First-principles data

Compound; Space group; System; Functional; Remark; Result
rhombohedral Zr₃NbTe₈; R-3m; -; rVV10; -; volume 31.3 A^3/atom
orthorhombic Sc₂Pt₅Ge; Pbam; Lu_{Sc} defect, 1 out of 8; PBEsol; -; density of electronic states g(E) within roughly 0.4 eV on either side of the Fermi level 0.530 states/eV per atom
monoclinic Ga₂AlBAs₄(010) surface; Cm; film 7.7 angstroms in thickness; PBEsol; -; E_vac − E_VBM 5.08 eV
Zr3CoRuSn3; P-62c; -; PBEsol; -; ΔE_f -0.51 eV atom⁻¹
TiNbWN3; P-6; neutral Ti vacancy, 36-atom cell, from the pure elements; r2SCAN+SOC; doubtful: it includes the strain energy of another functional's geometry; defect formation enthalpy ΔH_f 4.97 eV
monoclinic Al₂SeSTe; Cc; -; WC; doubtful: it includes the strain energy of another functional's geometry; ΔE_f -0.78 eV atom⁻¹
cubic K₂VBr₆(111) surface; Fm-3m; film 5.9 angstroms in thickness; BEEF-vdW; -; work function φ 5.89 eV
AlBiS2; R-3m; (11-20) surface, 5.2 Å film; HISS; doubtful: it includes the strain energy of another functional's geometry; surface energy 0.49 J/m2
orthorhombic Pd₃Cu₁₃; Amm2; neutral Pd_{Cu} defect (site 5 of 7), 32-atom supercell, Pd-rich conditions; HSE06; doubtful: it includes the strain energy of another functional's geometry; defect formation enthalpy ΔH_f -0.13 eV
SrPt2CuGa; I-4m2; Pd substituting for Cu, 1 in 5; PBEsol; -; substitutional energy -0.02 eV
triclinic Hg₂Zn₆Se₅STe₂; P1; two widely spaced dopants; Stillinger-Weber (force field); -; pairwise interaction energy ΔE_int (positive = repulsive) -0.096 eV
monoclinic CsAgBiCl₆; C2; -; r2SCAN; -; shortest interatomic distance 2.470 angstrom
NbW3Se5Te3; P1; -; r2SCAN; -; density of electronic states g(E) within roughly 0.4 eV on either side of the Fermi level 0.402 states/eV per atom
Zn4Al3InN4O4; P1; -; N12-SX; doubtful: it includes the strain energy of another functional's geometry; enthalpy of mixing ΔH_mix from the Pca21 end members ZnAlNO and ZnInNO 17.04 meV per atom
YIr2O6; P-31m; -; MS-B86bl; not the ground state; "density of electronic states g(E) within roughly 0.2 eV on either side of the Fermi level 0.325 states/eV per atom; spin polarization near E_F -20.33 %; largest local spin magnetic moment μ_spin 0.890 μ_B"
Rb3KThSe4; P1; -; r2SCAN; -; volume 39.8 A^3/atom
rhombohedral TiVO₃; R32; neutral Ti_{V} defect, 40-atom supercell, elemental reference states; r2SCAN; not the ground state; defect formation enthalpy ΔH_f -1.27 eV
orthorhombic Y₂Cu₃InGa₄; C222; Zn_{Ga} defect (site 1 of 3), 1 out of 12; PBEsol; -; density of electronic states g(E) within roughly 0.4 eV on either side of the Fermi level 0.392 states/eV per atom
trigonal K₂CuIrH₆; P-3m1; neutral V_{Cu} defect, 60-atom supercell; r2SCAN; -; "theoretical widest band gap in the vicinity of the Fermi level 2.236 eV; theoretical energy gap between occupied and unoccupied states 0.000 eV"
orthorhombic Pd₆Ag₅Bi(010) surface; Cmmm; film 18.7 angstroms in thickness; optB88-vdW; -; density of electronic states g(E) within roughly 0.2 eV on either side of the Fermi level 0.313 states/eV per atom
orthorhombic Ca₂CdBi₂; Cmc2₁; Zn_{Cd} defect, 1 out of 6; r2SCAN; -; substitutional energy 0.14 eV
Sc2HfGa; P4/mmm; (110) surface, 9.0 Å film; r2SCAN; -; work function φ 3.70 eV
triclinic ScBiO₃; P-1; neutral V_{O} defect (next to 1 Bi and 1 Sc), 30-atom supercell; PBEsol; -; "lowest photon energy hν with α ≥ 10 μm⁻¹ 1.383 eV; reflectance (589 nm) 17.78 %; RI at 589 nm 2.413; optical extinction coefficient at a wavelength of 589 nm 0.301; RI at 193 nm 2.015; optical extinction coefficient at a wavelength of 193 nm 1.796"
ThCr2Si2-type BaRu2As2; I4/mmm; (101) surface, 3.9 Å film; PBEsol; -; E_vac − E_VBM 4.29 eV